First-principles data

Calculations on Sb at the Si position in α-quartz SiO2 (P3221) (N↑ − N↓ equivalent to 1 μB at q = 0 and 0 μB at q = -1, higher-lying local minimum at q = 0) with hybrid DFT (HSE06) yield a transition level ε(0/-) measured from the VBM of 4.12 eV and a transition level ε(0/-) measured down from the CBM of 3.70 eV.

With hybrid DFT (HSE06), we obtain for interstitial H in HfZrO4 (P21) (an ordered alloy) (remark: a lower state may be missing; the carriers may be the host's own; the host's gap may be too narrow) a transition level ε(+/-) measured from the VBM of 4.03 eV and a transition level ε(+/-) measured down from the CBM of 1.72 eV.

With hybrid DFT (HSE06), we obtain for O at an interstitial site in amorphous In-Ga oxide (In:Ga = 3:1 at. ratio) (mean of the values at the individual sites) (remark: a learned potential made the glass; not checked against measurements, and a related check on crystals missed) a transition level ε(0/2-) measured from the VBM of 1.67 eV.

With DD-RSH-CAM, we obtain for Ta at the Dy position in bixbyite Dy2O3 (Wyckoff position 24d, coordinated by 6 O at an average distance of 2.28 Å) (remark: spin-orbit coupling matters here, and is left out; less sure for a partly filled d or f shell; the host's gap may be too wide) a transition level ε(0/-) measured from the VBM of 6.16 eV and a transition level ε(0/-) measured down from the CBM of 0.58 eV.

With HISS, we obtain for antisite Ga on the N sublattice in GaN (total magnetization (μB): 2 for q = 0, 1 for q = -1) (remark: this method missed its lab check) a transition level ε(0/-) measured from the VBM of 3.05 eV and a transition level ε(0/-) measured down from the CBM of 1.01 eV.

Calculations on Te at the O position in m-ZrO2 (O site with Zr coordination number 4 and average bond distance 2.21 Å, supercell moment 1 μB for charge +3, 0 μB for charge +2, metastable atomic arrangement for charge +2) with DD-r2SCAN (remark: it has rearranged away from the named sites; one charge is never the lowest (negative U)) yield a transition level ε(3+/2+) measured from the VBM of 2.81 eV and a transition level ε(3+/2+) measured down from the CBM of 3.20 eV.

With hybrid DFT (HSE06), we obtain for Ge on S's site in 2H-WS2 (P63/mmc) a transition level ε(0/-) measured from the VBM of 0.20 eV, a transition level ε(0/-) measured down from the CBM of 1.39 eV, a transition level ε(-/2-) measured from the VBM of 1.05 eV and a transition level ε(-/2-) measured down from the CBM of 0.54 eV.

With G₀W₀@r2SCAN + r2SCAN relaxation energies, we obtain for H on N's site in Al7BN8 (Cm) (an ordered alloy, on the 2a site with 1 B + 3 Al neighbours at a mean 1.83 Å) (remark: a charge may not be stable; the carriers may be the host's own; the host's gap may be too narrow; not converged with the cell's size; not checked against measurements) a transition level ε(-/2-) measured from the VBM of 5.18 eV.

With r2SCAN with HSE06 band edges, we obtain for an interstitial Zn atom in GeSi3 (P-4m2) (ordered phase of the alloy) (remark: a charge may not be stable; a lower state may be missing; this method missed its lab check) a transition level ε(2+/+) measured from the VBM of 0.16 eV and a transition level ε(2+/+) measured down from the CBM of 0.76 eV.

With rev-vdW-DF2, we obtain for Pt substituting for S in free-standing monolayer 2H-MoS2 (remark: such values missed their lab check) a transition level ε(0/-) measured from the VBM of 1.90 eV, a transition level ε(0/-) measured down from the CBM of -0.17 eV and a vacuum-aligned ε(0/-1) of -4.26 eV.

Calculations on a Si monovacancy in β-Si3N4 (lowest-energy configuration for each charge state) with DFT (r2SCAN) (remark: not checked against measurements) yield a transition level ε(0/-) measured from the VBM of 0.64 eV, a pressure coefficient of ε(0/-1) − E_V of 0 meV/GPa and a pressure coefficient of E_C − ε(0/-1) of 14 meV/GPa.

With DD-PBE0 on r2SCAN geometries, we obtain for Sc interstitial in a-Si3N4 (energetically preferred site of each cell, arithmetic mean over cells) (remark: not checked against measurements; a learned potential made the glass; the guest binds to a flaw of the glass in some cells; charge or spin leaves the guest in some cells) a transition level ε(+/0) measured from the VBM of 3.23 eV.

With rev-vdW-DF2, we obtain for F on Te's site in free-standing monolayer 2H-WTe2 (remark: such values missed their lab check) a transition level ε(-/2-) measured from the VBM of 1.76 eV, a transition level ε(-/2-) measured down from the CBM of -0.66 eV and a vacuum-aligned ε(-1/-2) of -3.14 eV.

With hybrid DFT (HSE06), we obtain for Si on In's site next to interstitial O in bixbyite In2O3 (Ia-3) (in its lowest form at each charge) (remark: not checked against measurements) a transition level ε(+/-) measured from the VBM of 2.25 eV, a pressure coefficient of ε(+1/-1) − E_V of 30 meV/GPa and a pressure coefficient of E_C − ε(+1/-1) of 7 meV/GPa.

Calculations on Ge at the Pb position in tetragonal PbTiO3 with hybrid DFT (HSE06) (remark: the host's gap is unsure) yield a transition level ε(2+/0) measured from the VBM of 1.16 eV and a transition level ε(2+/0) measured down from the CBM of 1.98 eV.

Calculations on H on Se's site in GeAsSe (Pnna) with DD-RSH-CAM (remark: a charge may not be stable; this method missed its lab check) yield a transition level ε(+/0) measured from the VBM of 1.19 eV, a transition level ε(+/0) measured down from the CBM of 1.29 eV, a transition level ε(0/-) measured from the VBM of 1.40 eV and a transition level ε(0/-) measured down from the CBM of 1.08 eV.